First-principles data

compound, case, method, remark, "Zr 3d5/2 core-level binding energy (CLBE, from the surface's pre-adsorption vacuum level, aligned to one measured peak) [eV]"
bare (-111) surface of monoclinic ZrO2, "surface Zr atom (bonded to 6 O, and to F of the adsorbate; 0.9 Å below the adsorbate-free surface's top heavy atom; one of 2 alike) beside intact adsorbed octafluorocyclobutane, coverage = 0.75/nm2", PBEsol ΔSCF on r2SCAN+rVV10 geometries, "its lab check passed, but had no case like this; its calibration, in a metal, may not carry over; less sure for a transition metal in a compound", 186.39